{"formula": "amorphous InGaZnO_x (In/Ga/Zn molar ratio 1/3/6)", "case": "O atom (bonded to 1 Ga and 3 Zn; 3.28 Å from the defect) at an O vacancy holding one H (charge -1; as H on metal; the missing O was bonded to 2 Ga and 2 Zn; nearest metals Zn at 1.8 Å, Zn at 2.2 Å, Ga at 2.7 Å, Ga at 3.1 Å and Ga at 3.4 Å)", "xc": "LAK on r²SCAN geometries", "remark": "such values missed their lab check; a learned potential made the glass; it may ionize in a larger cell; metals trap two of the electrons, and in HSE06 such forms are almost never as stable as charge +1", "quadrupole coupling C_Q of ¹⁷O [MHz]": 3.27}
{"formula": "amorphous In-Zn oxide (In:Zn = 5:1)", "case": "O atom (bonded to 3 In; 2.55 Å from the defect) at an O vacancy holding one H (charge +1; as H on metal; the missing O was bonded to 4 In; nearest metals In at 2.1 Å, In at 2.2 Å, In at 2.2 Å, In at 2.4 Å and In at 3.8 Å)", "xc": "r2SCAN", "remark": "such values missed their lab check; a learned potential made the glass; includes a lasting rearrangement of the glass", "quadrupole coupling C_Q of ¹⁷O [MHz]": 5.60, "field-gradient asymmetry η": 0.62}
{"formula": "a-GaZnO (Ga:Zn = 1:1)", "case": "O atom (bonded to 2 Ga and 1 Zn; 2.85 Å from the defect) at an O vacancy holding one H (charge +1; as H on metal; the missing O was bonded to 1 Ga and 3 Zn; nearest metals Ga at 1.9 Å, Zn at 2.1 Å, Zn at 2.7 Å, Ga at 2.8 Å and Zn at 3.1 Å)", "xc": "r2SCAN", "remark": "such values missed their lab check; a learned potential made the glass", "quadrupole coupling C_Q of ¹⁷O [MHz]": 5.52, "field-gradient asymmetry η": 0.55}
{"formula": "amorphous In-Ga-Zn oxide (In:Ga:Zn = 1:1:4)", "case": "O atom (bonded to 1 In and 2 Zn; 3.03 Å from the defect) at an O vacancy holding one H (charge -1; as H on metal; the missing O was bonded to 1 In, 1 Ga and 2 Zn; nearest metals Ga at 1.9 Å, Zn at 2.1 Å, In at 2.4 Å, Zn at 2.6 Å and In at 3.3 Å)", "xc": "r2SCAN", "remark": "such values missed their lab check; a learned potential made the glass; it may ionize in a larger cell; metals trap two of the electrons, and in HSE06 such forms are almost never as stable as charge +1", "quadrupole coupling C_Q of ¹⁷O [MHz]": 5.57, "field-gradient asymmetry η": 0.59}
{"formula": "amorphous Ga2O3", "case": "O atom (bonded to 3 Ga; 2.83 Å from the defect) at an O vacancy holding one H (charge +1; as H on metal; the missing O was bonded to 3 Ga; nearest metals Ga at 1.8 Å, Ga at 2.1 Å, Ga at 2.4 Å, Ga at 3.2 Å and Ga at 3.5 Å)", "xc": "HSE06 on r²SCAN geometries", "remark": "such values missed their lab check; a learned potential made the glass", "quadrupole coupling C_Q of ¹⁷O [MHz]": 4.37}
{"formula": "a-InZnO (In:Zn = 1:2)", "case": "O atom (bonded to 2 In and 2 Zn at 1.94 to 2.23 Å), defect-free, quenched sample 4", "xc": "HSE06 on r²SCAN geometries", "remark": "such values missed their lab check; a learned potential made the glass; the sign means little, as η is near 1", "quadrupole coupling C_Q of ¹⁷O [MHz]": 2.00}
{"formula": "a-InGaO (In:Ga = 1:5)", "case": "O atom (bonded to 3 Ga; 3.96 Å from the defect) at interstitial H (charge -1; as a hydroxyl; nearest metals Ga at 2.3 Å, Ga at 2.5 Å, Ga at 2.6 Å, Ga at 2.7 Å and Ga at 2.7 Å)", "xc": "HSE06 on r²SCAN geometries", "remark": "such values missed their lab check; a learned potential made the glass; metals trap two of the electrons, and in HSE06 such forms are almost never as stable as charge +1; includes a lasting rearrangement of the glass", "quadrupole coupling C_Q of ¹⁷O [MHz]": 2.92}
{"formula": "amorphous In-Ga-Zn oxide (In:Ga:Zn = 1:1:2)", "case": "O atom (bonded to 3 In and 1 Zn; to 3 In without the defect; 3.35 Å from the defect) at interstitial H (charge -1; as a hydroxyl; nearest metals Zn at 2.5 Å, Zn at 2.6 Å, Ga at 2.7 Å, In at 2.9 Å and Zn at 3.0 Å)", "xc": "HSE06 on r²SCAN geometries", "remark": "such values missed their lab check; a learned potential made the glass; metals trap two of the electrons, and in HSE06 such forms are almost never as stable as charge +1; includes a lasting rearrangement of the glass", "quadrupole coupling C_Q of ¹⁷O [MHz]": 2.11}
{"formula": "a-GaZnO (Ga:Zn = 2:1)", "case": "O atom (bonded to 2 Ga and 1 Zn; 3.65 Å from the defect) at interstitial H (charge +1; as a hydroxyl; nearest metals Ga at 2.3 Å, Ga at 2.4 Å, Ga at 2.6 Å, Zn at 2.6 Å and Zn at 3.0 Å)", "xc": "r2SCAN", "remark": "such values missed their lab check; a learned potential made the glass", "quadrupole coupling C_Q of ¹⁷O [MHz]": 4.55, "field-gradient asymmetry η": 0.24}
{"formula": "a-InGaO (In:Ga = 1:1)", "case": "O atom (bonded to 2 In and 2 Ga at 1.91 to 2.44 Å), defect-free, quenched sample 6", "xc": "r2SCAN", "remark": "such values missed their lab check; a learned potential made the glass; the sign means little, as η is near 1", "quadrupole coupling C_Q of ¹⁷O [MHz]": -2.29, "field-gradient asymmetry η": 0.92}
{"formula": "amorphous InGaZnO_x (In/Ga/Zn molar ratio 1/4/1)", "case": "O atom (bonded to 2 In and 1 Ga; 3.54 Å from the defect) at an O vacancy holding one H (charge -1; as H on metal; the missing O was bonded to 1 In, 1 Ga and 1 Zn; nearest metals Ga at 1.5 Å, In at 1.8 Å, Zn at 2.3 Å, In at 3.4 Å and Ga at 3.6 Å)", "xc": "r2SCAN", "remark": "such values missed their lab check; a learned potential made the glass; metals trap two of the electrons, and in HSE06 such forms are almost never as stable as charge +1", "quadrupole coupling C_Q of ¹⁷O [MHz]": 6.19, "field-gradient asymmetry η": 0.25}
{"formula": "amorphous In2O3", "case": "O atom (bonded to 4 In; to 3 In without the defect; 2.72 Å from the defect) at an O vacancy with one H 3.3 Å away (charge -1; as H on metal; the missing O was bonded to 3 In; the metals nearest to the vacant site are In at 1.4 Å, In at 1.9 Å, In at 2.3 Å, In at 3.1 Å and In at 3.8 Å)", "xc": "r2SCAN", "remark": "such values missed their lab check; a learned potential made the glass; metals trap two of the electrons, and in HSE06 such forms are almost never as stable as charge +1", "quadrupole coupling C_Q of ¹⁷O [MHz]": 3.72, "field-gradient asymmetry η": 0.52}
{"formula": "a-GaZnO (Ga:Zn = 1:2)", "case": "O atom (bonded to 1 Ga and 3 Zn at 1.89 to 2.29 Å), defect-free, quenched sample 4", "xc": "r2SCAN", "remark": "such values missed their lab check; a learned potential made the glass", "quadrupole coupling C_Q of ¹⁷O [MHz]": 2.91, "field-gradient asymmetry η": 0.45}
{"formula": "amorphous In-Ga-Zn oxide (In:Ga:Zn = 2:3:1)", "case": "O atom (bonded to 1 In, 3 Ga and 1 Zn at 1.95 to 2.34 Å), defect-free, quenched sample 3", "xc": "HSE06 on r²SCAN geometries", "remark": "such values missed their lab check; a learned potential made the glass", "quadrupole coupling C_Q of ¹⁷O [MHz]": 2.43}
{"formula": "a-InZnO (In:Zn = 2:1)", "case": "O atom (bonded to 1 In and 3 Zn; 3.11 Å from the defect) at an O vacancy holding one H (charge -1; as H on metal; the missing O was bonded to 2 In and 2 Zn; nearest metals Zn at 1.8 Å, In at 1.8 Å, Zn at 2.3 Å, In at 2.3 Å and Zn at 3.3 Å)", "xc": "LAK on r²SCAN geometries", "remark": "such values missed their lab check; a learned potential made the glass; the structure isn't a minimum in HSE06; it may ionize in a larger cell; metals trap two of the electrons, and in HSE06 such forms are almost never as stable as charge +1", "quadrupole coupling C_Q of ¹⁷O [MHz]": 1.22}
{"formula": "amorphous Ga-Zn oxide (Ga:Zn = 5:1)", "case": "O atom (bonded to 2 Ga and 1 Zn at 1.82 to 2.00 Å), defect-free, quenched sample 7", "xc": "HSE06 on r²SCAN geometries", "remark": "such values missed their lab check; a learned potential made the glass", "quadrupole coupling C_Q of ¹⁷O [MHz]": 5.91}